Formula & Symmetry & measured & Functional & Result \\
\hline
Li2Ca3PuO6 & C2/m & - & hybrid DFT (HSE06) & theoretical E_g 3.64 eV \\
tetragonal SeTl & - & bulk modulus 26.8 GPa (SeTl type (SeTl I), polycrystal, 298 K, high-pressure X-ray diffraction) & r²SCAN+rVV10 & compression modulus 31 GPa \\